First-principles data

Task: estimate the r2SCAN+rVV10 result for Ca$_{3}$CdO$_{4}$ [P4/nmm].
Answer: volume 13.4 Å³/atom

Q: What does r²SCAN give for Li$_{4}$Ag$_{9}$Te$_{2}$ [P-3]?
A: The volume is 20.5 Å³/atom.

Q: What does r2SCAN+U give for Y$_{6}$TiV$_{5}$O$_{24}$ [I-4m2]?
A: The volume is 13.5 Å³/atom.

Q: What does r²SCAN give for Y$_{4}$Zr$_{5}$W$_{2}$C$_{8}$ [C2/m]?
A: The volume is 16.4 Å³/atom.